Computed values

Calculations on a Ti atom (bonded to 3 O at 1.91 to 2.14 Å and 4 N at 2.07 to 2.58 Å; bonded to the added O; 0.4 Å outside the electrode's outer plane) at O on N's site (in the electrode's outer plane) in a stack of TiN(001)/m-ZrO<sub>2</sub>(010)/TiN(001) stack with 5.5 extra O atoms per nm² with r2SCAN ΔSCF (remark: atoms' shifts narrowly missed their lab check; one small model of the interface) yield a core-level Ti 2p binding-energy shift (relative to the same atom without the defect) of 0.04 eV. With HSE06 ΔSCF on r2SCAN geometries, we obtain for Ti on Si's site next to a vacancy of C in 4H-SiC (P63mc) (4H polytype, charge -2, on the C site with 4 Si at 1.88 to 1.90 Å and the Si site with 4 C at 1.88 to 1.89 Å, atom: Ti with 3 C at 2.12 to 2.19 Å and 3 Si at 2.59 to 2.64 Å, part of the defect) (remark: such values missed their lab check, which had only other elements) a core-level Ti 2p binding-energy shift (relative to Ti on Si's site at charge 0) of -1.91 eV.